DFT results

According to r2SCAN+rVV10, rhombohedral NaRb₃Cs₄H₈ in R-3m has a Na–H nearest-neighbor distance of 2.78 angstrom, a Rb–H nearest-neighbor distance of 2.93 angstrom and a Cs–H nearest-neighbor distance of 3.07 angstrom.

According to r2SCAN, cubic Cu₄IrTa in F-43m has a shortest Cu–Cu distance of 2.36 angstrom, an Ir–Cu nearest-neighbor distance of 2.78 angstrom and a Ta–Cu nearest-neighbor distance of 2.78 angstrom.

According to r2SCAN, Cu3MnS4 in Pmn21 has a Mn–S nearest-neighbor distance of 2.24 angstrom and a Cu–S nearest-neighbor distance of 2.25 angstrom.

According to r2SCAN, trigonal Al₂Pt₂MgSc in P-3m1 has a Pt–Al nearest-neighbor distance of 2.53 angstrom, a Mg–Al nearest-neighbor distance of 2.86 angstrom and a Sc–Pt nearest-neighbor distance of 2.97 angstrom.